Crystal; Space group; Theory; Bulk modulus [GPa]
Pd2HfIn; Fm-3m; r2SCAN meta-GGA; 160